Compound & Case & Method & Ge-N distance (bond to the leaving group) [Å] \\
\hline
third intermediate in the aqueous cleavage of the Ge-N bond of Ge(OH)3-NH2 (a cluster model of the oxidised surface of a nitride of Ge) by H2O2 (keeping its O-O bond) & 3 further explicit waters, etchant at 1 mol/L, associative path; at this point: adduct & B3LYP-D4/C-PCM & 2.045 \\